Compound & Case & Method & Remark & Position of the band's lowest-lying mode in the harmonic approximation [1/cm] & ν̃_harm of the band's highest-wavenumber component [1/cm] \\
\hline
α-cristobalite SiO2(101) with 4.9 single silanols per nm² & band of the umbrella of CH3 bonded to Si (2 modes per cell) at the reacting site after the step O-H* + SiMe3(NC4H8) → O-SiMe2(NC4H8)* + CH4, 1.6 nm² cell & r²SCAN+rVV10 & such values missed their lab check in r2SCAN+rVV10; the product may have lower forms & 1270 & 1280 \\